{"formula": "Cu substituting for Si at the Σ5 (310)[001] symmetric tilt grain boundary in fluorite CoSi2", "case": "with 1.12 solute atoms per square nanometre", "xc": "r2SCAN", "remark": "a lower structure may exist", "shortest Cu-Co distance [Å]": 2.37, "shortest Cu-Si distance [Å]": 2.38, "Bader charge of the Cu solute [e]": -0.28, "expansion normal to the boundary, relative to the clean one [Å]": 0.00}